DFT results

Task: estimate the PBEsol result for Sc-doped wurtzite GaN (25% of cations replaced), dopants in full columns along [0001] (Ga36Sc12N48 supercell, cell relaxed to zero stress, no domain walls) (remark: not checked against measurements).
Answer: e33 1.36 C m⁻², e31 -0.48 C m⁻², e15 -0.28 C m⁻² and piezoelectric stress constant e31,f of a clamped thin film -1.05 C m⁻²

Task: estimate the r2SCAN result for interstitial Ag in monoclinic HfO2 (P21/c) (net spin 1 μB at charge 0 and 0 μB at charge -1) (remark: one charge is never the lowest (negative U)).
Answer: mass-weighted displacement ΔQ between charge states 0 and -1 5.48 amu^½ Å and maximum displacement of any atom between the q = 0 and q = -1 geometries 0.59 Å

Q: What does rev-vdW-DF2 give for the reaction Mo((CH3)3CN)2(HN(CH3)2)N* → Mo((CH3)3CN)2N* + HN(CH3)2* on Mo/N-terminated β-Mo2N(001) (remark: this method missed its lab check; the program warned about an electronic state)?
A: The forward activation barrier from the adsorbed reactant is 0.27 eV.

Task: estimate the LDA result for La/Nb co-substituted Pca2₁ HfO2 (La on 6.25% of cation sites, Nb on 6.25% of cation sites) (ε_biax = -2%, (001) film, one Hf28La2Nb2O64 SQS, monodomain, axes: 1 long, 3 along P (P = 0 in fluorite)) (remark: not checked against measurements).
Answer: C11 453 GPa, C22 414 GPa, C33 417 GPa, C23 164 GPa, C13 159 GPa and C12 208 GPa

Q: What does ωB97M-V//r²SCAN+rVV10 give for the reaction CH3* + H* → CH4(g) (recombinative desorption) at the two atoms of one dimer (In-CH3 and P-H) on InP (001) (2x4 mixed-dimer reconstruction, otherwise clean) (lateral cell area of 2.77 nm²) (remark: not checked against measurements)?
A: The reaction energy to the separated products is -0.03 eV, the ΔE(ads. products), pre-desorption reaction energy is -0.17 eV and the energy required to desorb the gaseous product is 0.14 eV.

Task: estimate the r²SCAN+rVV10 result for the reaction O-H* + Si2H6 → O-SiH3* + SiH4 (first ligand exchange) on α-cristobalite SiO2(101) with 4.9 single silanols per nm² (1.63 nm² cell).
Answer: Bader charge of reacting O (TS) -1.57 e and Bader charge of reacting H (TS) 0.53 e

Task: estimate the optB88-vdW//rev-vdW-DF2 result for the CH2NCHC(CH2)O + O → CH2C(O)CHNCH + OH reaction with all species adsorbed on Cu(111) (remark: the same calculation in rev-vdW-DF2 missed its lab check).
Answer: E_a relative to separately adsorbed reactants 1.13 eV

Task: estimate the DD-RSH-CAM result for Cu incorporated on the C sublattice in 4H-carborundum (site 2a, first coordination shell 4 × Si, average site–Si distance 1.89 Å) (remark: less sure for a partly filled d or f shell; this method missed its lab check).
Answer: (+/0) thermodynamic transition level above the valence band edge 2.01 eV, (+/0) thermodynamic transition level below the conduction band edge 1.33 eV, (0/-) thermodynamic transition level above the valence band edge 2.72 eV and (0/-) thermodynamic transition level below the conduction band edge 0.62 eV

Task: estimate the ωB97M-V//ωB97X-D3(BJ) result for the silyl-transfer reaction GeH4 + Si2H6 → GeH3SiH3 + SiH4 in the gas phase (remark: not checked against measurements).
Answer: enthalpy of reaction at 298 K -16.0 kJ mol⁻¹, molar Gibbs energy change on reaction at 100 °C and a pressure of 1 bar -17.9 kJ mol⁻¹, molar Gibbs energy change on reaction at 200 °C and a pressure of 1 bar -18.4 kJ mol⁻¹, molar Gibbs energy change on reaction at 300 °C and a pressure of 1 bar -18.9 kJ mol⁻¹ and molar Gibbs energy change on reaction at 400 °C and a pressure of 1 bar -19.4 kJ mol⁻¹

Q: What does CCSD(T)//PBE0-D3(BJ) give for the gas-phase reaction cyclo[C(CHCH2)CHCHCHCHCH] → cyclo[C(CCH)CHCHCHCHCH] + H2 (remark: not checked against measurements)?
A: The reaction enthalpy at 298 K is 171.4 kJ mol⁻¹.

Q: What does HSE06 give for W in an interstitial position in wurtzite gallium mononitride (P63mc) (total magnetic moment 0 μB for q = +4 and 1 μB for q = +3, metastable configuration at q = +4) (remark: such values missed their lab check)?
A: The spectral width of the emission at T = 0 K (e⁻ capture, initial q = +4) is 0.38 eV.

Task: estimate the r²SCAN on r²SCAN+rVV10 geometries result for the reaction Si-F + HF → Si-F + HF of one molecule with one Si-F bond in FSG (SiOF) with 7 at.% F (modeled as Si36F8O68) (scissile bond 1.59 Å, one site picked for low product energy, Si reaction center bound to 1 F and 3 O, departing F bound to 1 Si) (remark: not checked against measurements; the glass is a bond-switching model).
Answer: energy of the pre-reaction complex relative to the gas-phase molecule and the bare glass -0.33 eV

Q: What does a collision-limit estimate on ωB97M-V//PBE0-D3(BJ) with Lindemann falloff give for the gas-phase reaction Al(N(CH3)2)Br2 → Al(CH3NCH2)Br2 + H (remark: not checked against measurements)?
A: The lg(k_upper / s⁻¹) at 300 °C, 100 Pa of N2 is -17.1.

Task: estimate the scalar-relativistic r²SCAN result for an isolated pair of neutral Na and Te atoms (lowest electronic state found, head-on collision, by centre-of-mass energy) (remark: not checked against measurements).
Answer: turning-point distance for a collision energy of 1 eV 2.000 Å, turning-point distance for a collision energy of 3 eV 1.849 Å, turning-point distance for a collision energy of 10 eV 1.576 Å, turning-point distance for a collision energy of 30 eV 1.282 Å, turning-point distance for a collision energy of 100 eV 0.996 Å and turning-point distance for a collision energy of 300 eV 0.761 Å

Task: estimate the r²SCAN+rVV10 result for the reaction Ca-O + H2O → Ca-OH + H-O of one molecule with one Ca-O bond in CaMgSi2O6 glass (min. found across such bonds) (remark: barely checked against measurements; a learned potential made the glass; probably about 0.2 eV too low, to judge by coupled cluster on molecules; the search is unsure in glasses with a metal; the molecule may have easier ways to react).
Answer: transition-state energy relative to the gas-phase molecule and pristine glass -0.56 eV

Task: estimate the r2SCAN result for wurtzite beryllium monoxide.
Answer: d_Be–O (3 nearest O) 1.64 Å, Be–O bond-stretching stiffness for each of the 3 O atoms closest to Be 5.0 eV/Å², d(Be–O) for the 4th nearest O atom 1.65 Å and bond-stretching force constant k between Be and its 4th closest O atom 4.6 eV/Å²

Task: estimate the PBEsol result for perovskite PbTiO3 ((001) film at +3% biaxial strain, space group Pmc21) (remark: not checked against measurements; functionals give different space groups).
Answer: deformation energy vs. the unstressed lattice 79.8 meV per formula unit and mean biaxial stress (negative if compressive) 2.9 GPa

Task: estimate the r²SCAN-D4/SMD//B3LYP-D4 result for the aqueous cleavage of the Si-O bond of C6H18O3Si3 (SMILES C[Si]1(C)O[Si](C)(C)[O:2][Si:1](C)(C)O1, between its mapped atoms) by water (in neat water with 3 additional explicit waters, direct route without adduct formation) (remark: this method missed its lab check; the change with temperature is unreliable).
Answer: per-bond log10 TST rate (rate in s⁻¹) in water alone at T = 80 °C -7.9 and per-bond log10 TST rate (rate in s⁻¹) in water alone at T = 160 °C -5.9

Q: What does r2SCAN give for an In atom (bonded to 5 O; 3.50 Å from the defect) at interstitial H (charge -1; as a hydroxyl; nearest metals Zn at 2.3 Å, Ga at 2.5 Å, Zn at 2.6 Å, In at 2.8 Å and Zn at 2.9 Å) in amorphous In-Ga-Zn oxide (In:Ga:Zn = 4:2:3) (remark: such values missed their lab check, which had only other elements; a learned potential made the glass; it may ionize in a larger cell; metals trap two of the electrons, and in HSE06 such forms are almost never as stable as charge +1; includes a lasting rearrangement of the glass)?
A: The ¹¹⁵In quadrupolar coupling constant C_Q is -195 MHz and the quadrupolar asymmetry parameter η_Q is 0.64.

Task: estimate the r²SCAN+rVV10 on rev-vdW-DF2 geometries result for an ordered monolayer of the thiol C4H10S (R-SH → RS* + ½ H2, R = butyl) on clean Ir(111) (packing density 3.93 molecules/nm², 1 per supercell) (remark: not checked against measurements; a thicker slab probably binds a little more strongly).
Answer: average reaction energy per adsorbate (uncoated surface and gas as reference, negative = favourable) -2.19 eV

Task: estimate the r²SCAN+rVV10 result for the 180° polarization domain wall on (10-10) in wurtzite-structure Al0.796La0.204N (zigzag IDB*, single disorder realization, 216 sites) (remark: not checked against measurements).
Answer: domain-wall energy 150 mJ/m² and mean ΔE_DW,mig (flat wall, single step) 478 mJ/m²

Task: estimate the RPBE at r²SCAN's lattice result for a C–B defect pair (C(Si)–B(Si)) in β-trisilicon tetranitride (charge 0, C1 symmetry, local vibrational mode: the 3rd highest of 5, in a phonon gap) (remark: its lab check passed, but had no case like this).
Answer: vibrational frequency in the harmonic approximation 827 cm⁻¹

Task: estimate the RPBE//rev-vdW-DF2 result for an adlayer of CN on Mo(110) (1.12 nm² cell) (remark: the surface itself rearranges; a forced packing, past saturation).
Answer: mean formation energy per adsorbate at 8.0 per nm², referenced to CH4(g), NH3(g) and H2(g) 1.86 eV

Task: estimate the HSE06 result for an N vacancy near the SiO2/Si3N4 interface (site in the amorphous Si3N4 film, 1.1 Å off interface 2, CN = 3 (Si)) (remark: one site in one model; the defect moves or rebonds away from this site; this method missed its lab check).
Answer: E_t − E_v (0/-1), a-SiO2 5.01 eV and thermodynamic transition level (0/-1), energy below the conduction band minimum of amorphous SiO2 2.46 eV

Task: estimate the HSE06 on r²SCAN geometries result for 4H-SiC (P63mc) doped with 7.6×10²⁰ cm⁻³ Sb (1.56% of the Si sublattice) (periodic neutral impurity centers of 3m symmetry, hexagonal site with a first shell of 4 C, pristine r2SCAN lattice vectors, non-SOC calculation) (remark: this method missed its lab check; another form is close in energy, and other methods may prefer it).
Answer: calculated carrier-induced bandgap shift at matched electron density (undoped host, uniform neutralising background) -0.026 eV, conductivity effective mass of the undoped host with an equal electron concentration in jellium 0.408 m_e and bare plasma frequency ω_p of the dopant-free host with equally many electrons in jellium 1.60 eV

Task: estimate the r2SCAN result for heavily tungsten-doped β-Ga2O3 (C2/m) with dopants occupying 4.17% of the gallium sites (1.6×10²¹ atoms/cm³) (periodic array of neutral dopants, site beside 6 O, at the undoped r2SCAN lattice, site symmetry m) (remark: the same calculation in HSE06 missed its lab check; dopant states pin the Fermi level, so the carrier count is an estimate).
Answer: spin-orbit-induced relative change in m*_opt of the undoped host at equivalent rigid-band electron doping 0.0 %

Q: What does ωB97X-D3(BJ) give for gaseous GeCl2(NHMe2) (name: dichloro(dimethylamine)germanium)?
A: The Ge–Cl distance (center to ligand) is 2.240 Å, the distance between Ge and N is 2.141 Å, the angle Cl-Ge-Cl is 97 ° and the Cl–Ge–N interatomic angle is 89 °.

Task: estimate the HSE06 + Boltzmann transport with a constant mean free path result for ZrCl (R-3m) (r2SCAN structure) (remark: the same calculation in r2SCAN missed its lab check; without dispersion, so weakly bound layers or chains may lie too far apart; the lattice has imaginary phonons at 295 K in one or more functionals; the mean Hall coefficient's sign depends on the scattering that is assumed; so anisotropic that a polycrystal's value can lie far from the mean; numerically unsure, as it hardly conducts in one direction).
Answer: ordinary Hall coefficient R_0 at 295 K in a weak field parallel to a (negative for electron-like carriers) -239 ×10⁻¹⁰ m³/C, low-field ordinary Hall coefficient R_H at 295 K for B ∥ c -25.3 ×10⁻¹⁰ m³/C and direction-averaged ordinary low-field Hall coefficient R_H at 295 K (negative for electrons) -168 ×10⁻¹⁰ m³/C

Q: What does LAK on r²SCAN geometries give for an O atom (bonded to 1 In and 3 Zn at 1.91 to 2.16 Å) in amorphous phase of InGaZnO4 (3 K/ps quench) (non-defective cell, melt-quench realization 4) (remark: such values missed their lab check; a learned potential made the glass)?
A: The ¹⁷O NMR quadrupolar coupling parameter C_Q is 1.57 MHz.

Q: What does LC-ωPBE-D3(BJ)/SMD//B3LYP-D4 give for Si–Br bond cleavage in SiH3-Br by F⁻ in aqueous solution (explicit solvation by 3 further H2O, 1 mol dm⁻³ etchant, by an associative mechanism) (remark: this method missed its lab check; rough, as its top isn't a saddle)?
A: The Gibbs energy of activation at 25 °C taken as the largest increase from the reactants or any preceding minimum is 30.8 kJ mol⁻¹ and the log10 k (Eyring, per bond, k in s⁻¹, 25 °C, 1 M etchant) is 7.4.

Task: estimate the HSE06 result for delta-titanium(III) nitride (remark: not checked against measurements).
Answer: Fermi surface area (both spin channels included) 51.2 Å⁻², average Fermi velocity 9.34 ×10⁵ m/s and density of states at the Fermi level 0.333 states/(eV atom)

Task: estimate the r²SCAN+rVV10 result for diffusion of the Al vacancy along the coincidence interface of Al-terminated θ-CuAl2(001) with two sheets of graphene (3:20 surface unit cell match, twist angle 15°, graphene strain 3.5% and -0.4%) (remark: the same calculation in r2SCAN missed its lab check; an idealized interface).
Answer: barrier height for diffusive migration along [010] 0.74 eV, barrier height for diffusive migration along [-100] 0.74 eV, migration barrier along the easiest direction, referenced to bulk 0.17 eV and migration barrier in the easiest direction minus the bulk's, plus the segregation energy -0.29 eV